Simulation summary

With DFT-HSE06, we obtain for trigonal Zn₂STe (space group P3m1, no. 156) ((11-20) biaxial strain, ε = -2.4%) a calculated smallest valence-to-conduction band gap at the same k-point of 1.157 eV, a ΔE vs. the undeformed cell of 9.494 meV atom⁻¹ and a direction-averaged in-plane stress σip (positive for tension) of -2.601 GPa.
Calculations on rhombohedral In₂GaAlSb₄ (space group R3m, no. 160) with PBE0+SOC yield a calculated smallest valence-to-conduction band gap at the same k-point of 0.758 eV.
With DFT-HSE06, we obtain for orthorhombic SrPdPt₂O₆ (space group Cmmm, no. 65) (+4.5% (100) biaxial strain, out-of-plane dimension fixed) (remark: doubtful) a calculated smallest valence-to-conduction band gap at the same k-point of 1.309 eV.
Calculations on tetragonal Li₂TlGaSe₄ (space group I-4, no. 82) with HISS yield a calculated smallest valence-to-conduction band gap at the same k-point of 2.495 eV.